We ran ωB97M-V//r²SCAN+rVV10 on a full inhibitor layer of acetic acid (bound by AcOH + NH2* → C2H3O2* + NH3) on a-Si₃N₄ with 4.3 NH₂/nm² and 4.3 NH/nm² (1.16 nm² supercell, coverage of 4.3 molecules/nm²) (remark: r2SCAN+rVV10 missed its lab check on layers' densities and losses; one patch of a glass that a learned potential made; the slab has a lower form) and found that its mean reaction energy per molecule is -0.59 eV and its reaction energy of putting back the most weakly held molecule is -0.50 eV.

When ZnO (P63mc) with Y on 6.25% of the Zn sites (2.6×10²¹ cm⁻³) (periodic array of neutral dopants, at the undoped r2SCAN lattice, no spin-orbit coupling) is calculated with HSE06 on r²SCAN geometries (remark: not checked against measurements), the EV(doped) − EV(undoped) with the host cores aligned is -0.019 eV, the valence-band-edge spectral weight after doping is 78 %, the Y contribution to the valence band maximum is 0.2 %, the energy shift of the bottom of the conduction band on doping, with the cores of the host atoms lined up is -0.235 eV, the spectral weight PKm(k) of the conduction band edge state is 93 % and the percentage contribution of yttrium to the conduction band minimum (CBM) is 3.9 %.

We ran B3LYP-D4/C-PCM on the transition state in the aqueous cleavage of the Si-N bond of Si(NH2)3-N(SiH3)2 (a cluster model of silicon nitride) by HCl (3 further explicit waters, etchant at 1 mol/L, its parts already together, direct path with no adduct; at this point: Si-Cl forms and Si-N breaks) and found that its silicon–nitrogen separation along the bond to the leaving group is 2.398 Å, its magnitude of the unstable-mode frequency is 187 cm-1, its incipient Si–Cl bond length is 2.249 Å and its angle between the incoming and leaving groups at the reaction center is 178 deg.

When one He atom in a-HfAl₂O₅ (at the bottleneck of one cell, in a ring of 4 Al and 4 O atoms, centered 1.26 Å from the nearest atom of the unperturbed glass, shortest contact He–Al 1.84 Å) is calculated with r²SCAN on r²SCAN+rVV10 geometries (remark: not checked against measurements; a learned potential made the glass; bonds of the glass change), the ETS − E_gas for permeation (TS: highest point of the easiest path through the glass, gas: free-gas reference state) is 2.16 eV and the percolation barrier for diffusion through the glass, measured from the deepest site is 1.83 eV.

We ran r²SCAN+rVV10 on the reaction PH3(g) + H* → PH2* + H2(g) (exchange with a surface group; the two bonds swap partners) at a surface Si atom on H-covered Si0.75Ge0.25(001)-2×1, strained to the lattice of Si (−1.0%) (2.36 nm² cell) (remark: not checked against measurements; one random arrangement of the alloy) and found that its activation energy from the adsorbed state is 2.09 eV, its transition-state energy relative to the separated reactants is 1.89 eV, its reverse barrier height with respect to the products in their adsorbed state is 2.19 eV and its energetic span δE, max(Ej − Ei) with state j after state i, desorption included is 2.09 eV.

We ran HSE06 on r²SCAN+rVV10 geometries on a T-phase (P42/nmc) Hf₀.₅Zr₀.₅O₂ (110) film with 6 layers of metal ions and vacuum on both sides (indices based on a 3.6 × 3.6 × 5.2 Å unit cell, layered Hf/Zr ordering, 4 adsorbed H₂O per face, 26 Å² surface cell) (remark: not checked against measurements; some molecules are loosely bound and turn easily; sensitive to the arrangement of H; the k-mesh can miss a band edge) and found that its E_vac − E_VBM averaged over both surfaces is 7.34 eV, its electron affinity averaged over both surfaces is 1.35 eV and its calculated electronic band gap (counting any surface states) is 5.99 eV.

When a pair made of a tungsten-for-indium substitution and a gallium vacancy in indium gallium zinc oxide (space group P2/m) (Ga and Zn ordered in rows, charge +2, spin 1, on the In site with 6 O at a mean 2.19 Å, about C1 symmetry, nucleus: O with 2 Zn at 1.96 to 1.97 Å and 1 Ga at 2.16 Å, with the most spin) is calculated with r²SCAN on HSE06 geometries (remark: in a test radical the isotropic part was over 25% off the all-electron value), the isotropic ¹⁷O HFCC is -47.8 MHz and the b(¹⁷O) in A∥ = a + 2b is -58.5 MHz.

When bond scission in adsorbed SiH₂F yielding SiHF* + H* on the Si/Ti-terminated (131) plane of the C54 polymorph of TiSi₂ (Miller indices for a < b < c) is calculated with r²SCAN+rVV10//rev-vdW-DF2 (remark: the same calculation in rev-vdW-DF2 missed its lab check), the reaction barrier measured from the adsorbed reactant is 0.59 eV.